Relaxed structures from a DFT study of Ar on Ta's site at the ⟨100⟩ edge dislocation in Ta (Im-3m)

They can include metastable forms and reference structures, such as a clean host or a free molecule. Learned potentials proposed many of the starting structures, and made any amorphous part.

The defect in the dipole's cell (ArTa407), relaxed in PBEsol with the first 196 atoms held:
408
Lattice="28.0768 0 0 0.112 27.8346 2.3206 0 0 9.2825" pbc="T T T"
Ta 5.327 1.472 2.318
Ta 8.729 1.502 2.318
Ta 3.347 3.497 2.319
Ta 10.697 3.538 2.317
Ta 7.019 3.828 2.317
Ta 16.106 5.436 2.319
Ta 26.097 5.458 2.318
Ta 1.37 5.593 2.318
Ta 12.763 5.572 2.317
Ta 4.778 5.749 2.321
Ta 9.258 5.774 2.313
Ta 17.836 7.697 2.318
Ta 21.106 7.659 2.319
Ta 24.381 7.711 2.319
Ta 14.589 7.81 2.318
Ta 27.636 7.831 2.318
Ta 2.739 8.019 2.319
Ta 11.427 8.005 2.315
Ta 5.71 8.284 2.317
Ta 8.484 8.375 2.315
Ta 19.503 10.005 2.319
Ta 22.727 10.01 2.32
Ta 16.317 10.117 2.317
Ta 25.921 10.127 2.32
Ta 0.963 10.323 2.319
Ta 13.211 10.316 2.317
Ta 4.005 10.595 2.318
Ta 10.188 10.617 2.316
Ta 7.082 10.804 2.316
Ta 14.852 12.637 2.318
Ta 27.404 12.641 2.318
Ta 2.404 12.882 2.318
Ta 11.787 12.89 2.317
Ta 5.515 13.109 2.318
Ta 8.672 13.114 2.316
Ta 3.933 15.4 2.317
Ta 10.266 15.406 2.318
Ta 7.101 15.495 2.317
Ta 5.497 17.825 2.317
Ta 8.721 17.83 2.318
Ta 7.118 20.176 2.318
Ta 5.461 22.47 2.318
Ta 8.789 22.482 2.318
Ta 7.131 24.783 2.318
Ta 5.442 27.041 2.318
Ta 8.841 27.06 2.318
Ta 3.553 1.359 4.638
Ta 10.469 1.425 4.638
Ta 7.043 1.525 4.638
Ta 1.551 3.376 4.639
Ta 12.562 3.352 4.638
Ta 5.207 3.688 4.639
Ta 8.789 3.801 4.638
Ta 17.769 5.387 4.64
Ta 24.431 5.407 4.639
Ta 14.436 5.5 4.639
Ta 27.765 5.52 4.638
Ta 11.097 5.629 4.637
Ta 3.053 5.663 4.64
Ta 6.778 5.936 4.645
Ta 16.206 7.748 4.639
Ta 19.47 7.666 4.639
Ta 22.744 7.674 4.64
Ta 26.014 7.767 4.639
Ta 1.161 7.909 4.639
Ta 12.992 7.902 4.637
Ta 4.266 8.111 4.638
Ta 9.918 8.076 4.635
Ta 7.119 8.6 4.637
Ta 17.903 10.046 4.639
Ta 21.115 9.994 4.641
Ta 24.33 10.056 4.641
Ta 14.75 10.207 4.638
Ta 27.495 10.216 4.64
Ta 2.487 10.444 4.639
Ta 11.692 10.442 4.636
Ta 5.509 10.768 4.638
Ta 8.679 10.779 4.637
Ta 0.867 12.76 4.639
Ta 13.315 12.758 4.638
Ta 3.943 13.016 4.638
Ta 10.246 13.026 4.637
Ta 7.096 13.143 4.637
Ta 2.367 15.309 4.639
Ta 11.829 15.316 4.639
Ta 5.514 15.464 4.637
Ta 8.687 15.472 4.638
Ta 3.894 17.779 4.637
Ta 7.109 17.841 4.638
Ta 10.322 17.789 4.639
Ta 5.48 20.161 4.638
Ta 8.754 20.169 4.639
Ta 7.124 22.491 4.639
Ta 5.441 24.76 4.639
Ta 8.823 24.775 4.639
Ta 3.726 26.98 4.638
Ta 10.546 27.007 4.639
Ta 7.143 27.07 4.639
Ta 5.327 1.472 6.959
Ta 8.729 1.501 6.959
Ta 3.347 3.497 6.96
Ta 10.697 3.538 6.958
Ta 7.019 3.828 6.959
Ta 16.106 5.436 6.96
Ta 26.097 5.458 6.959
Ta 1.37 5.593 6.959
Ta 12.763 5.572 6.958
Ta 4.778 5.749 6.962
Ta 9.258 5.774 6.954
Ta 17.836 7.697 6.96
Ta 21.106 7.659 6.961
Ta 24.381 7.711 6.96
Ta 14.589 7.81 6.959
Ta 27.636 7.831 6.959
Ta 2.739 8.019 6.96
Ta 11.427 8.005 6.956
Ta 5.71 8.284 6.958
Ta 8.484 8.375 6.956
Ta 19.503 10.005 6.96
Ta 22.727 10.01 6.962
Ta 16.317 10.117 6.959
Ta 25.921 10.127 6.961
Ta 0.963 10.323 6.96
Ta 13.211 10.316 6.958
Ta 4.005 10.595 6.959
Ta 10.188 10.617 6.957
Ta 7.082 10.804 6.958
Ta 14.852 12.637 6.959
Ta 27.404 12.641 6.96
Ta 2.404 12.882 6.959
Ta 11.787 12.89 6.958
Ta 5.515 13.109 6.959
Ta 8.672 13.114 6.957
Ta 3.933 15.4 6.958
Ta 10.266 15.406 6.959
Ta 7.101 15.495 6.958
Ta 5.497 17.825 6.958
Ta 8.721 17.83 6.959
Ta 7.118 20.176 6.959
Ta 5.461 22.47 6.96
Ta 8.789 22.482 6.959
Ta 7.131 24.783 6.959
Ta 5.442 27.041 6.959
Ta 8.841 27.06 6.96
Ta 3.553 1.359 9.279
Ta 10.469 1.425 9.279
Ta 7.043 1.525 9.279
Ta 1.551 3.376 9.28
Ta 12.562 3.352 9.279
Ta 5.206 3.688 9.28
Ta 8.789 3.801 9.279
Ta 17.769 5.387 9.281
Ta 24.431 5.407 9.279
Ta 14.436 5.5 9.28
Ta 27.765 5.52 9.279
Ta 11.097 5.629 9.277
Ta 3.053 5.663 9.281
Ta 6.778 5.936 9.285
Ta 16.206 7.748 9.28
Ta 19.47 7.666 9.28
Ta 22.744 7.674 9.281
Ta 26.014 7.767 9.28
Ta 1.161 7.909 9.28
Ta 12.992 7.902 9.277
Ta 4.266 8.111 9.279
Ta 9.918 8.076 9.276
Ta 7.119 8.6 9.277
Ta 17.903 10.046 9.279
Ta 21.115 9.994 9.281
Ta 24.33 10.056 9.282
Ta 14.75 10.207 9.279
Ta 27.495 10.216 9.28
Ta 2.487 10.444 9.28
Ta 11.692 10.442 9.277
Ta 5.509 10.768 9.279
Ta 8.679 10.779 9.277
Ta 0.867 12.76 9.28
Ta 13.315 12.758 9.279
Ta 3.943 13.016 9.279
Ta 10.246 13.026 9.278
Ta 7.096 13.143 9.278
Ta 2.367 15.309 9.279
Ta 11.829 15.316 9.28
Ta 5.514 15.464 9.278
Ta 8.687 15.472 9.279
Ta 3.894 17.779 9.278
Ta 7.109 17.841 9.278
Ta 10.322 17.789 9.28
Ta 5.48 20.161 9.279
Ta 8.754 20.169 9.28
Ta 7.125 22.491 9.279
Ta 5.441 24.76 9.28
Ta 8.823 24.775 9.28
Ta 3.726 26.98 9.279
Ta 10.546 27.007 9.279
Ta 7.143 27.07 9.279
Ta 19.386 0.778 2.318
Ta 22.782 0.797 2.318
Ta 15.951 0.92 2.319
Ta 26.239 0.956 2.318
Ta 1.742 1.22 2.318
Ta 12.302 1.248 2.317
Ta 17.718 3.102 2.318
Ta 21.094 3.057 2.319
Ta 24.466 3.121 2.318
Ta 14.311 3.252 2.318
Ta 27.883 3.277 2.318
Ta 19.436 5.354 2.319
Ta 22.764 5.364 2.319
Ta 21.124 12.345 2.317
Ta 17.961 12.428 2.318
Ta 24.289 12.435 2.319
Ta 19.555 14.728 2.317
Ta 22.707 14.735 2.316
Ta 16.444 14.937 2.317
Ta 25.817 14.946 2.318
Ta 0.82 15.189 2.318
Ta 13.373 15.193 2.318
Ta 21.142 17.039 2.302
Ta 18.037 17.207 2.314
Ta 24.223 17.228 2.317
Ta 15.003 17.505 2.322
Ta 27.268 17.503 2.321
Ta 2.308 17.702 2.318
Ta 11.901 17.712 2.318
Ta 19.712 19.435 2.307
Ta 16.76 19.807 2.331
Ta 25.517 19.802 2.326
Ta 0.608 19.997 2.32
Ta 13.615 20.016 2.318
Ta 3.848 20.122 2.318
Ta 10.383 20.136 2.317
Ta 23.555 22.054 2.326
Ta 26.877 22.236 2.333
Ta 15.441 22.255 2.321
Ta 2.137 22.378 2.32
Ta 12.109 22.4 2.315
Ta 17.488 24.308 2.32
Ta 24.908 24.338 2.31
Ta 0.354 24.563 2.319
Ta 13.904 24.587 2.313
Ta 3.76 24.715 2.319
Ta 10.507 24.736 2.317
Ta 19.49 26.336 2.316
Ta 22.903 26.358 2.307
Ta 15.896 26.609 2.328
Ta 26.498 26.629 2.325
Ta 1.987 26.885 2.317
Ta 12.273 26.923 2.314
Ta 22.54 19.508 2.36
Ta 21.216 24.068 2.376
Ta 18.835 22.027 2.483
Ta 17.684 0.835 4.636
Ta 21.081 0.763 4.639
Ta 24.493 0.856 4.638
Ta 14.154 1.067 4.638
Ta 28.021 1.085 4.639
Ta 19.404 3.062 4.641
Ta 22.782 3.073 4.643
Ta 16.022 3.168 4.636
Ta 26.164 3.189 4.638
Ta 21.101 5.345 4.639
Ta 19.539 12.361 4.64
Ta 22.71 12.369 4.641
Ta 16.398 12.517 4.639
Ta 25.854 12.525 4.639
Ta 21.131 14.688 4.641
Ta 17.987 14.802 4.641
Ta 24.272 14.816 4.64
Ta 14.912 15.071 4.64
Ta 27.355 15.07 4.639
Ta 19.551 17.049 4.641
Ta 22.701 17.069 4.64
Ta 16.529 17.375 4.641
Ta 25.741 17.376 4.64
Ta 0.739 17.611 4.638
Ta 13.463 17.618 4.64
Ta 21.059 19.254 4.641
Ta 18.26 19.737 4.641
Ta 23.992 19.707 4.641
Ta 15.192 19.912 4.642
Ta 27.085 19.915 4.639
Ta 2.221 20.065 4.639
Ta 12.002 20.081 4.639
Ta 21.601 21.872 4.641
Ta 17.054 22.192 4.642
Ta 25.193 22.158 4.639
Ta 0.476 22.318 4.64
Ta 13.759 22.335 4.639
Ta 3.798 22.428 4.64
Ta 10.45 22.449 4.638
Ta 19.477 24.032 4.638
Ta 23.036 24.154 4.638
Ta 15.622 24.505 4.639
Ta 26.685 24.468 4.638
Ta 2.069 24.651 4.639
Ta 12.191 24.674 4.638
Ta 21.192 26.326 4.639
Ta 17.754 26.41 4.639
Ta 24.674 26.482 4.639
Ta 0.218 26.764 4.638
Ta 14.045 26.788 4.638
Ta 18.838 22.029 6.806
Ta 22.538 19.51 6.923
Ta 26.877 22.235 6.945
Ta 21.216 24.067 6.902
Ta 15.895 26.608 6.95
Ta 19.39 0.781 6.96
Ta 22.778 0.798 6.96
Ta 15.945 0.933 6.959
Ta 26.241 0.961 6.96
Ta 1.743 1.218 6.959
Ta 12.309 1.243 6.958
Ta 17.719 3.105 6.96
Ta 21.091 3.052 6.96
Ta 24.469 3.123 6.96
Ta 14.31 3.252 6.959
Ta 27.883 3.275 6.96
Ta 19.435 5.355 6.96
Ta 22.764 5.366 6.96
Ta 21.124 12.345 6.964
Ta 17.961 12.428 6.961
Ta 24.289 12.436 6.962
Ta 19.556 14.728 6.965
Ta 22.707 14.735 6.964
Ta 16.443 14.937 6.964
Ta 25.817 14.946 6.962
Ta 0.821 15.189 6.959
Ta 13.373 15.192 6.96
Ta 21.142 17.04 6.98
Ta 18.036 17.207 6.968
Ta 24.222 17.229 6.963
Ta 15.003 17.505 6.959
Ta 27.268 17.502 6.958
Ta 2.308 17.702 6.957
Ta 11.901 17.712 6.961
Ta 19.709 19.434 6.978
Ta 16.761 19.809 6.954
Ta 25.517 19.802 6.954
Ta 0.607 19.997 6.958
Ta 13.615 20.015 6.961
Ta 3.848 20.122 6.958
Ta 10.384 20.137 6.961
Ta 23.551 22.056 6.952
Ta 15.441 22.254 6.96
Ta 2.137 22.378 6.96
Ta 12.109 22.4 6.961
Ta 17.488 24.308 6.958
Ta 24.908 24.339 6.966
Ta 0.354 24.563 6.959
Ta 13.903 24.586 6.964
Ta 3.76 24.715 6.959
Ta 10.507 24.735 6.961
Ta 19.49 26.336 6.963
Ta 22.904 26.359 6.971
Ta 26.498 26.629 6.953
Ta 1.987 26.885 6.958
Ta 12.272 26.923 6.962
Ta 17.684 0.835 9.284
Ta 21.082 0.763 9.281
Ta 24.492 0.856 9.282
Ta 14.154 1.068 9.281
Ta 28.021 1.085 9.28
Ta 19.404 3.061 9.279
Ta 22.781 3.073 9.277
Ta 16.021 3.168 9.282
Ta 26.164 3.189 9.281
Ta 21.1 5.344 9.281
Ta 19.538 12.367 9.281
Ta 22.711 12.374 9.282
Ta 16.398 12.519 9.28
Ta 25.855 12.526 9.28
Ta 21.131 14.708 9.282
Ta 17.99 14.814 9.282
Ta 24.273 14.825 9.281
Ta 14.91 15.066 9.281
Ta 27.357 15.068 9.28
Ta 19.582 17.111 9.282
Ta 22.694 17.118 9.281
Ta 16.525 17.363 9.283
Ta 25.739 17.376 9.28
Ta 0.737 17.612 9.28
Ta 13.466 17.619 9.281
Ta 21.151 19.442 9.282
Ta 18.256 19.682 9.284
Ta 24.003 19.706 9.281
Ta 15.215 19.918 9.282
Ta 27.09 19.902 9.28
Ta 2.221 20.064 9.28
Ta 12.011 20.085 9.28
Ta 17.109 22.157 9.282
Ar 21.142 22.213 9.296
Ta 25.261 22.151 9.279
Ta 0.48 22.313 9.281
Ta 13.779 22.335 9.28
Ta 3.795 22.427 9.28
Ta 10.454 22.45 9.279
Ta 19.226 24.142 9.28
Ta 23.144 24.186 9.276
Ta 15.681 24.468 9.28
Ta 26.695 24.473 9.28
Ta 2.069 24.648 9.28
Ta 12.2 24.674 9.28
Ta 21.183 26.255 9.279
Ta 17.694 26.466 9.28
Ta 24.708 26.497 9.281
Ta 0.216 26.76 9.279
Ta 14.072 26.776 9.28

The defect in the dipole's cell (ArTa407), relaxed in PBEsol with the first 192 atoms held:
408
Lattice="28.0768 0 0 0.112 27.8346 2.3206 0 0 9.2825" pbc="T T T"
Ta 1.74 1.215 2.318
Ta 12.309 1.242 2.318
Ta 5.327 1.472 2.318
Ta 8.729 1.502 2.318
Ta 24.468 3.122 2.318
Ta 14.313 3.249 2.318
Ta 27.883 3.274 2.318
Ta 3.347 3.497 2.319
Ta 10.697 3.538 2.317
Ta 7.019 3.828 2.317
Ta 16.106 5.436 2.319
Ta 19.435 5.353 2.319
Ta 22.764 5.365 2.319
Ta 26.097 5.458 2.318
Ta 1.37 5.593 2.318
Ta 12.763 5.572 2.317
Ta 4.778 5.749 2.321
Ta 9.258 5.774 2.313
Ta 17.836 7.697 2.318
Ta 21.106 7.659 2.319
Ta 24.381 7.711 2.319
Ta 14.589 7.81 2.318
Ta 27.636 7.831 2.318
Ta 2.739 8.019 2.319
Ta 11.427 8.005 2.315
Ta 5.71 8.284 2.317
Ta 8.484 8.375 2.315
Ta 0.963 10.323 2.319
Ta 13.211 10.316 2.317
Ta 4.005 10.595 2.318
Ta 10.188 10.617 2.316
Ta 7.082 10.804 2.316
Ta 2.404 12.882 2.318
Ta 5.515 13.109 2.318
Ta 8.672 13.114 2.316
Ta 3.933 15.4 2.317
Ta 7.101 15.495 2.317
Ta 5.497 17.825 2.317
Ta 8.721 17.83 2.318
Ta 7.118 20.176 2.318
Ta 5.461 22.47 2.318
Ta 8.789 22.482 2.318
Ta 3.756 24.713 2.319
Ta 7.131 24.783 2.318
Ta 1.984 26.882 2.318
Ta 5.442 27.041 2.318
Ta 8.841 27.06 2.318
Ta 28.016 1.079 4.639
Ta 3.553 1.359 4.638
Ta 10.469 1.425 4.638
Ta 7.043 1.525 4.638
Ta 16.023 3.164 4.639
Ta 26.164 3.188 4.639
Ta 1.551 3.376 4.639
Ta 12.562 3.352 4.638
Ta 5.207 3.688 4.639
Ta 8.789 3.801 4.638
Ta 21.1 5.344 4.639
Ta 17.769 5.387 4.64
Ta 24.431 5.407 4.639
Ta 14.436 5.5 4.639
Ta 27.765 5.52 4.638
Ta 11.097 5.629 4.637
Ta 3.053 5.663 4.64
Ta 6.778 5.936 4.645
Ta 16.206 7.748 4.639
Ta 19.47 7.666 4.639
Ta 22.744 7.674 4.64
Ta 26.014 7.767 4.639
Ta 1.161 7.909 4.639
Ta 12.992 7.902 4.637
Ta 4.266 8.111 4.638
Ta 9.918 8.076 4.635
Ta 7.119 8.6 4.637
Ta 14.75 10.207 4.638
Ta 27.495 10.216 4.64
Ta 2.487 10.444 4.639
Ta 11.692 10.442 4.636
Ta 5.509 10.768 4.638
Ta 8.679 10.779 4.637
Ta 3.943 13.016 4.638
Ta 10.246 13.026 4.637
Ta 7.096 13.143 4.637
Ta 5.514 15.464 4.637
Ta 8.687 15.472 4.638
Ta 3.894 17.779 4.637
Ta 7.109 17.841 4.638
Ta 5.48 20.161 4.638
Ta 8.754 20.169 4.639
Ta 3.793 22.427 4.64
Ta 7.124 22.491 4.639
Ta 5.441 24.76 4.639
Ta 8.823 24.775 4.639
Ta 3.726 26.98 4.638
Ta 10.546 27.007 4.639
Ta 7.143 27.07 4.639
Ta 1.74 1.215 6.959
Ta 12.309 1.242 6.959
Ta 5.327 1.472 6.959
Ta 8.729 1.501 6.959
Ta 24.468 3.122 6.959
Ta 14.313 3.249 6.96
Ta 27.883 3.274 6.959
Ta 3.347 3.497 6.96
Ta 10.697 3.538 6.958
Ta 7.019 3.828 6.959
Ta 16.106 5.436 6.96
Ta 19.435 5.353 6.96
Ta 22.764 5.365 6.96
Ta 26.097 5.458 6.959
Ta 1.37 5.593 6.959
Ta 12.763 5.572 6.958
Ta 4.778 5.749 6.962
Ta 9.258 5.774 6.954
Ta 17.836 7.697 6.96
Ta 21.106 7.659 6.961
Ta 24.381 7.711 6.96
Ta 14.589 7.81 6.959
Ta 27.636 7.831 6.959
Ta 2.739 8.019 6.96
Ta 11.427 8.005 6.956
Ta 5.71 8.284 6.958
Ta 8.484 8.375 6.956
Ta 0.963 10.323 6.96
Ta 13.211 10.316 6.958
Ta 4.005 10.595 6.959
Ta 10.188 10.617 6.957
Ta 7.082 10.804 6.958
Ta 2.404 12.882 6.959
Ta 5.515 13.109 6.959
Ta 8.672 13.114 6.957
Ta 3.933 15.4 6.958
Ta 7.101 15.495 6.958
Ta 5.497 17.825 6.958
Ta 8.721 17.83 6.959
Ta 7.118 20.176 6.959
Ta 5.461 22.47 6.96
Ta 8.789 22.482 6.959
Ta 3.756 24.713 6.96
Ta 7.131 24.783 6.959
Ta 1.984 26.882 6.959
Ta 5.442 27.041 6.959
Ta 8.841 27.06 6.96
Ta 28.016 1.079 9.28
Ta 3.553 1.359 9.279
Ta 10.469 1.425 9.279
Ta 7.043 1.525 9.279
Ta 16.023 3.164 9.28
Ta 26.164 3.188 9.28
Ta 1.551 3.376 9.28
Ta 12.562 3.352 9.279
Ta 5.206 3.688 9.28
Ta 8.789 3.801 9.279
Ta 21.1 5.343 9.28
Ta 17.769 5.387 9.281
Ta 24.431 5.407 9.279
Ta 14.436 5.5 9.28
Ta 27.765 5.52 9.279
Ta 11.097 5.629 9.277
Ta 3.053 5.663 9.281
Ta 6.778 5.936 9.285
Ta 16.206 7.748 9.28
Ta 19.47 7.666 9.28
Ta 22.744 7.674 9.281
Ta 26.014 7.767 9.28
Ta 1.161 7.909 9.28
Ta 12.992 7.902 9.277
Ta 4.266 8.111 9.279
Ta 9.918 8.076 9.276
Ta 7.119 8.6 9.277
Ta 14.75 10.207 9.279
Ta 27.495 10.216 9.28
Ta 2.487 10.444 9.28
Ta 11.692 10.442 9.277
Ta 5.509 10.768 9.279
Ta 8.679 10.779 9.277
Ta 3.943 13.016 9.279
Ta 10.246 13.026 9.278
Ta 7.096 13.143 9.278
Ta 5.514 15.464 9.278
Ta 8.687 15.472 9.279
Ta 3.894 17.779 9.278
Ta 7.109 17.841 9.278
Ta 5.48 20.161 9.279
Ta 8.754 20.169 9.28
Ta 3.793 22.427 9.28
Ta 7.125 22.491 9.279
Ta 5.441 24.76 9.28
Ta 8.823 24.775 9.28
Ta 3.726 26.98 9.279
Ta 10.546 27.007 9.279
Ta 7.143 27.07 9.279
Ta 19.386 0.766 2.318
Ta 22.773 0.791 2.319
Ta 15.956 0.905 2.318
Ta 26.247 0.968 2.318
Ta 17.713 3.096 2.318
Ta 21.09 3.05 2.319
Ta 19.509 10.002 2.318
Ta 22.731 10.013 2.318
Ta 16.316 10.108 2.317
Ta 25.923 10.131 2.319
Ta 21.13 12.341 2.322
Ta 17.961 12.412 2.322
Ta 24.295 12.448 2.32
Ta 14.85 12.623 2.316
Ta 27.398 12.65 2.316
Ta 11.783 12.887 2.317
Ta 19.549 14.7 2.314
Ta 22.713 14.741 2.315
Ta 16.431 14.911 2.32
Ta 25.798 14.974 2.313
Ta 0.804 15.198 2.318
Ta 13.365 15.188 2.32
Ta 10.259 15.401 2.318
Ta 18.026 17.154 2.317
Ta 24.155 17.291 2.3
Ta 14.983 17.49 2.321
Ta 27.229 17.514 2.312
Ta 2.297 17.699 2.318
Ta 11.89 17.711 2.321
Ta 19.677 19.297 2.308
Ta 22.443 19.613 2.252
Ta 16.749 19.783 2.325
Ta 25.452 19.825 2.323
Ta 0.589 19.984 2.317
Ta 13.614 20.015 2.323
Ta 3.846 20.116 2.317
Ta 10.384 20.14 2.319
Ta 23.528 22.101 2.329
Ta 15.465 22.247 2.32
Ta 26.878 22.227 2.319
Ta 2.134 22.363 2.32
Ta 12.118 22.403 2.319
Ta 21.236 23.997 2.3
Ta 17.549 24.255 2.31
Ta 24.973 24.375 2.333
Ta 0.364 24.554 2.321
Ta 13.925 24.578 2.317
Ta 10.513 24.735 2.319
Ta 19.496 26.31 2.314
Ta 22.906 26.369 2.326
Ta 15.931 26.574 2.318
Ta 26.531 26.642 2.325
Ta 12.281 26.918 2.317
Ta 21.146 16.999 2.357
Ta 18.976 21.988 2.402
Ta 17.681 0.817 4.641
Ta 21.077 0.761 4.642
Ta 24.497 0.862 4.636
Ta 14.167 1.052 4.639
Ta 19.4 3.057 4.639
Ta 22.78 3.078 4.637
Ta 17.905 10.041 4.639
Ta 21.121 9.99 4.641
Ta 24.334 10.061 4.641
Ta 19.542 12.349 4.641
Ta 22.718 12.373 4.641
Ta 16.396 12.508 4.639
Ta 25.855 12.541 4.639
Ta 0.86 12.766 4.639
Ta 13.312 12.751 4.638
Ta 21.131 14.687 4.641
Ta 17.988 14.786 4.642
Ta 24.266 14.843 4.64
Ta 14.901 15.054 4.64
Ta 27.337 15.085 4.639
Ta 2.359 15.31 4.638
Ta 11.818 15.307 4.639
Ta 19.542 17.074 4.643
Ta 22.699 17.12 4.64
Ta 16.508 17.349 4.643
Ta 25.696 17.406 4.639
Ta 0.707 17.615 4.638
Ta 13.453 17.606 4.641
Ta 10.314 17.787 4.639
Ta 21.043 19.364 4.644
Ta 18.24 19.67 4.646
Ta 23.899 19.726 4.637
Ta 15.203 19.901 4.643
Ta 27.052 19.917 4.638
Ta 2.208 20.054 4.638
Ta 12.012 20.083 4.64
Ta 21.602 22.004 4.631
Ta 17.121 22.172 4.643
Ta 25.187 22.155 4.637
Ta 0.474 22.298 4.639
Ta 13.791 22.33 4.64
Ta 10.457 22.451 4.638
Ta 19.44 24.022 4.639
Ta 23.097 24.208 4.638
Ta 15.685 24.465 4.639
Ta 26.708 24.46 4.638
Ta 2.071 24.642 4.639
Ta 12.207 24.669 4.639
Ta 21.175 26.3 4.639
Ta 17.763 26.394 4.639
Ta 24.71 26.507 4.639
Ta 0.227 26.762 4.639
Ta 14.076 26.766 4.638
Ta 21.149 17 6.928
Ta 18.978 21.988 6.891
Ta 23.529 22.103 6.942
Ta 24.974 24.376 6.942
Ta 19.387 0.769 6.96
Ta 22.773 0.8 6.96
Ta 15.95 0.908 6.96
Ta 26.261 0.98 6.96
Ta 17.713 3.098 6.959
Ta 21.092 3.053 6.96
Ta 19.509 10.002 6.962
Ta 22.731 10.013 6.964
Ta 16.316 10.108 6.96
Ta 25.922 10.131 6.962
Ta 21.129 12.341 6.959
Ta 17.961 12.412 6.958
Ta 24.295 12.447 6.961
Ta 14.85 12.623 6.961
Ta 27.398 12.65 6.963
Ta 11.783 12.886 6.958
Ta 19.55 14.702 6.969
Ta 22.714 14.741 6.966
Ta 16.432 14.911 6.962
Ta 25.798 14.974 6.967
Ta 0.805 15.198 6.961
Ta 13.366 15.186 6.958
Ta 10.259 15.402 6.959
Ta 18.027 17.156 6.969
Ta 24.155 17.29 6.979
Ta 14.983 17.49 6.963
Ta 27.229 17.514 6.966
Ta 2.297 17.699 6.956
Ta 11.89 17.71 6.959
Ta 19.682 19.301 6.988
Ta 22.444 19.615 7.028
Ta 16.752 19.782 6.964
Ta 25.452 19.825 6.952
Ta 0.589 19.983 6.958
Ta 13.613 20.014 6.959
Ta 3.846 20.116 6.959
Ta 10.383 20.141 6.958
Ta 15.466 22.246 6.962
Ta 26.878 22.226 6.957
Ta 2.134 22.364 6.959
Ta 12.118 22.403 6.958
Ta 21.236 23.999 6.977
Ta 17.549 24.256 6.97
Ta 0.363 24.554 6.956
Ta 13.926 24.577 6.96
Ta 10.513 24.735 6.96
Ta 19.497 26.311 6.962
Ta 22.906 26.37 6.951
Ta 15.931 26.574 6.96
Ta 26.53 26.642 6.952
Ta 12.282 26.918 6.959
Ta 17.681 0.818 9.278
Ta 21.078 0.761 9.278
Ta 24.497 0.862 9.284
Ta 14.167 1.052 9.28
Ta 19.4 3.057 9.281
Ta 22.78 3.078 9.281
Ta 17.904 10.04 9.28
Ta 21.121 9.992 9.282
Ta 24.334 10.064 9.282
Ta 19.544 12.353 9.282
Ta 22.715 12.382 9.282
Ta 16.399 12.505 9.28
Ta 25.849 12.547 9.281
Ta 13.309 12.748 9.279
Ta 0.865 12.761 9.28
Ta 21.133 14.701 9.283
Ta 17.993 14.787 9.282
Ta 24.245 14.874 9.281
Ta 14.898 15.053 9.281
Ta 27.337 15.086 9.281
Ta 2.36 15.309 9.28
Ta 11.819 15.309 9.28
Ta 19.607 17.046 9.284
Ta 22.603 17.212 9.282
Ta 16.505 17.325 9.283
Ta 25.682 17.399 9.28
Ta 0.718 17.612 9.279
Ta 13.443 17.612 9.282
Ta 10.312 17.787 9.28
Ta 18.133 19.574 9.286
Ta 23.958 19.737 9.279
Ta 15.174 19.91 9.284
Ta 27.068 19.91 9.279
Ta 2.21 20.055 9.279
Ta 12.008 20.088 9.28
Ar 20.588 20.092 9.297
Ta 17.142 22.134 9.284
Ta 21.866 22.185 9.271
Ta 25.202 22.174 9.278
Ta 0.474 22.3 9.28
Ta 13.787 22.341 9.281
Ta 10.455 22.453 9.279
Ta 19.411 23.989 9.28
Ta 23.251 24.339 9.278
Ta 15.701 24.45 9.28
Ta 26.717 24.462 9.28
Ta 2.066 24.642 9.28
Ta 12.207 24.671 9.28
Ta 21.175 26.312 9.28
Ta 17.759 26.4 9.28
Ta 24.754 26.544 9.28
Ta 0.224 26.764 9.279
Ta 14.08 26.764 9.279
